Simulation summary

| compound | case | functional | remark | Arrhenius activation energy of molecular desorption (250 °C) [eV] | log10 of the rate constant of molecular desorption in s⁻¹ (150 °C) | log10 of the rate constant of molecular desorption in s⁻¹ (250 °C) | log10 of the rate constant of molecular desorption in s⁻¹ (350 °C) |
|---|---|---|---|---|---|---|---|
| clean a-HfO2 surface | tetrakis(dimethylamido)hafnium adsorbed on a full inhibitor layer of aniline (bound by aniline → C6H6N* + H*; 1.7 per nm²), less one molecule per cell,, 1.19 nm² cell | transition-state theory on optB88-vdW//r2SCAN+rVV10 | not checked against measurements; one patch of a glass that a learned potential made; the reference layer relaxed to a lower form; with estimated vibrations | 2.89 | -11.5 | -4.9 | -0.4 |